Calculated properties

Compound & Space group & Case & Method & Remark & Result \\
\hline
HfZrO4 & Pc & antimony substituting for hafnium, polar orthorhombic phase, Hf and Zr in alternate (001) planes, charge 0, spin 1/2, about C1 symmetry, nucleus: O with 1 Hf at 2.06 Å, 1 Sb at 2.08 Å and 1 Zr at 2.19 Å, 2.08 Å from the atom with the most spin & PBEsol on HSE06 geometries & this charge is never the stable one & ¹⁷O isotropic hyperfine coupling constant -32.4 MHz; ¹⁷O dipolar hyperfine coupling T (A∥ = a_iso + 2T) -10.4 MHz; ¹⁷O quadrupolar coupling constant CQ -3.48 MHz; site spin magnetisation (Voronoi-cell integration) 0.067 electrons \\
MgO & - & magnesium monovacancy paired with titanium substituting for magnesium, charge -1, spin 1/2, about Cs symmetry, nucleus: O with 5 Mg at 2.10 to 2.13 Å and 1 Ti at 2.17 Å, 2.17 Å from the atom with the most spin & r²SCAN on HSE06 geometries & in a test radical the isotropic part was over 25% off the all-electron value & ¹⁷O isotropic hyperfine coupling constant -1.49 MHz; ¹⁷O dipolar hyperfine coupling T (A∥ = a_iso + 2T) -2.28 MHz \\
monoclinic HfO2 & P21/c & Mg on Hf's site next to interstitial Li, charge 0, spin 1/2, about C1 symmetry, nucleus: O with 1 Li at 2.01 Å, 2 Hf at 2.03 to 2.13 Å and 1 Mg at 2.07 Å, 2.68 Å from the atom with the most spin & r²SCAN on HSE06 geometries & this charge is never the stable one; in a test radical the isotropic part was over 25% off the all-electron value & ¹⁷O isotropic hyperfine coupling constant -11.2 MHz; ¹⁷O dipolar hyperfine coupling T (A∥ = a_iso + 2T) -9.71 MHz \\
alpha-Al2O3 & R-3c & C on Al's site next to Ca on Al's site, charge -1, spin 1/2, about C1 symmetry, nucleus: O with 3 Al at 1.78 to 1.85 Å, 2.48 Å from the atom with the most spin & PBEsol on HSE06 geometries & - & ¹⁷O isotropic hyperfine coupling constant -15.2 MHz; ¹⁷O dipolar hyperfine coupling T (A∥ = a_iso + 2T) -5.28 MHz; ¹⁷O quadrupolar coupling constant CQ 3.50 MHz; site spin magnetisation (Voronoi-cell integration) 0.034 electrons \\
monoclinic ZrO2 & P21/c & Mg on Zr's site next to Ta on Zr's site, charge -2, spin 1/2, about C1 symmetry, nucleus: O with 1 Ta at 2.02 Å and 2 Zr at 2.09 to 2.14 Å, 2.02 Å from the atom with the most spin & DD-PBE0 on HSE06 geometries & - & ¹⁷O isotropic hyperfine coupling constant 3.52 MHz; ¹⁷O dipolar hyperfine coupling T (A∥ = a_iso + 2T) -2.61 MHz; ¹⁷O quadrupolar coupling constant CQ -1.54 MHz; site spin magnetisation (Voronoi-cell integration) 0.031 electrons \\
alpha-quartz SiO2 & - & interstitial copper paired with tin substituting for silicon, charge +2, spin 1/2, about C1 symmetry, nucleus: O with 2 Si at 1.62 to 1.65 Å, 2.58 Å from the atom with the most spin & DD-PBE0 on HSE06 geometries & - & ¹⁷O isotropic hyperfine coupling constant -7.19 MHz; ¹⁷O dipolar hyperfine coupling T (A∥ = a_iso + 2T) -1.77 MHz; ¹⁷O quadrupolar coupling constant CQ -4.98 MHz; site spin magnetisation (Voronoi-cell integration) 0.007 electrons \\
monoclinic Ga2O3 & - & zinc substituting for gallium paired with iron substituting for gallium, charge +1, spin 3/2, on the Ga site with 4 O at a mean 1.84 Å and the Ga site with 6 O at a mean 2.00 Å, about C1 symmetry, nucleus: O with 1 Fe at 1.90 Å and 3 Ga at 1.92 to 2.17 Å, 1.9 Å from the atom with the most spin & PBEsol on HSE06 geometries & the ground state is unsure & ¹⁷O isotropic hyperfine coupling constant -1.80 MHz; ¹⁷O dipolar hyperfine coupling T (A∥ = a_iso + 2T) 2.25 MHz; ¹⁷O quadrupolar coupling constant CQ -4.17 MHz; site spin magnetisation (Voronoi-cell integration) -0.011 electrons \\
HfSiO4 & I41/amd & B on Si's site next to N on O's site, charge +3, spin 1/2, about C1 symmetry, nucleus: O with 1 B at 1.41 Å and 2 Hf at 2.13 to 2.34 Å, 2.58 Å from the atom with the most spin & r²SCAN on HSE06 geometries & in a test radical the isotropic part was over 25% off the all-electron value & ¹⁷O isotropic hyperfine coupling constant -1.28 MHz; ¹⁷O dipolar hyperfine coupling T (A∥ = a_iso + 2T) -2.08 MHz \\